Q: What does RS-DDH give for Se at the Ge position (6-fold site) in orthorhombic CaGe₂O₅ (#55) (substitution level 1/8)?
A: The computed widest gap in the density of states around EF is 4.646 eV and the computed HOMO-LUMO gap is 4.646 eV.

Q: What does r2SCAN give for a neutral Bi-site vacancy in monoclinic Bi₂ZnRa₂ (#15) (periodic cell with 30 atoms)?
A: The largest host-atom relaxation distance is 0.388 Å.

Task: estimate the MS0 result for the (110) surface of cubic BiPdGd (#216) (4.7 Å slab).
Answer: maximum atom-resolved spin moment 6.909 μ_B

Q: What does PBEsol give for rhombohedral Cr₂AlC (chromium aluminum carbide) (#166) (remark: doubtful: the average over energy may be far from the value at the Fermi level itself, and can even change the other way)?
A: The spin polarization ratio near the Fermi energy is -14.87 %.

Task: estimate the MGGAC result for orthorhombic CSi₃ (#67).
Answer: DOS near EF (about ±0.4 eV) 0.104 states/eV per atom

Q: What does PBEsol give for the (11-20) surface of TaCrB4 (P6/mmm) (6.1 Å film)?
A: The magnetic moment per atom is 0.00 Bohr magnetons per atom.

Task: estimate the HSE06 result for Mo at the U position in cubic perovskite UKO₃ (substitution level 1/7) (remark: doubtful: it includes the strain energy of another functional's geometry).
Answer: energy of substitution 7.54 eV

Q: What does SCAN+rVV10 give for the (101̄0) surface of wurtzite manganese(II) selenide (14.3 Å slab) (remark: not the ground state)?
A: The maximum atom-resolved spin moment is 4.501 μ_B.

Task: estimate the r2SCAN result for neutral antisite Sn on the Cu sublattice in tetragonal Sn₃Cu₂AuNi₆ (#139) (periodic cell with 24 atoms).
Answer: DOS near EF (about ±0.4 eV) 0.492 states/eV per atom

Task: estimate the r²SCAN+D3(BJ) result for a neutral H vacancy in Li2HOCl (P4mm) (40-atom cell, from the pure elements).
Answer: formation enthalpy 2.82 eV

Task: estimate the TM result for tetragonal AgBSe₂ (#122).
Answer: computed band-gap energy 1.84 eV

Q: What does r2SCAN give for a (001)-oriented film of InRuO₄ (≈8-Å-thick layer with the outermost O substituted by Se, indices in the ordered crystal's lattice basis)?
A: The workfunction is 5.52 eV.